rVV10 run on MgGe2Br6 (space group P-3m1) finished: density ρ = 4.128 g/cm^3, ⟨dNN⟩ = 2.811 Å, unit cell dimension a = 3.987 Å, c = 18.96 Å, average of the 6 shortest interatomic distances from the Mg site = 2.734 Å
r2SCAN run on In₃Al₃P₃Sb₂As (space group P1) finished: density ρ = 4.448 g/cm^3, ⟨dNN⟩ = 2.502 Å, unit cell dimension a = 7.178 Å, b = 7.179 Å, c = 12.82 Å
PBE run on InAlN2 (space group R3m) finished: density ρ = 5.311 g/cm^3, ⟨dNN⟩ = 1.987 Å, unit cell dimension a = 3.332 Å, c = 33.13 Å, average of the 4 shortest interatomic distances from the Al site = 1.977 Å
PBE run on spinel CdAl2O4 (space group Fd-3m) finished: density ρ = 5.025 g/cm^3, ⟨dNN⟩ = 1.986 Å, unit cell dimension a = 8.476 Å, average of the 6 shortest interatomic distances from the Al site = 1.961 Å
PBE run on K2SrSnCl6 (space group P4/mmm) finished: density ρ = 2.313 g/cm^3, ⟨dNN⟩ = 3.022 Å, unit cell dimension a = 5.627 Å, c = 11.27 Å, average of the 6 shortest interatomic distances from the Sr site = 2.828 Å
PBEsol run on ordered CoSe₀.₅S₀.₅ (space group P6̄m2) finished: density ρ = 7.352 g/cm^3, ⟨dNN⟩ = 2.335 Å, unit cell dimension a = 3.418 Å, c = 5.110 Å, average of the 6 shortest interatomic distances from the Co site = 2.351 Å
PBEsol run on InGa2AuSb4 (space group Pmm2) finished: density ρ = 6.514 g/cm^3, ⟨dNN⟩ = 2.670 Å, unit cell dimension a = 4.320 Å, b = 4.339 Å, c = 12.76 Å, average of the 4 shortest interatomic distances from the Au site = 2.666 Å
PBEsol run on Ga₃N₂Sb (space group I4̄m2) finished: density ρ = 6.133 g/cm^3, ⟨dNN⟩ = 2.131 Å, unit cell dimension a = 3.148 Å, c = 19.61 Å, average of the 4 shortest interatomic distances from the N site = 1.954 Å